{"compound": "gallium(III) nitride (GaN)", "system": "Fe on the Ga site paired with B on the Ga site (Fe_Ga–B_Ga), charge 0, spin 5/2, about C1 symmetry, nucleus: Ga with 4 N at 1.95 to 1.96 Å, 3.21 Å from the atom with the most spin", "method": "r2SCAN on HSE06 geometries", "remark": "the isotropic part lacks core polarization; in a test radical the isotropic part was over 25% off the all-electron value", "A_iso(⁶⁹Ga) [MHz]": 7.15, "⁶⁹Ga anisotropic hyperfine parameter b (A∥ = a + 2b) [MHz]": 1.01}